{"formula": "PbSi5C6", "sg": "P31m", "xc": "DFT-PBE", "static dielectric constant": 12.6}
{"formula": "Ba2SrTi3O9", "sg": "Pmm2", "case": "+2% uniaxial strain along [010], other dimensions held", "xc": "DFT-PBE", "mean distance to the nearest neighbour [Å]": 2.082, "shortest distance from Ba to its first shell of neighbours [Å]": 2.798, "longest distance from Ba to its first shell of neighbours [Å]": 3.018}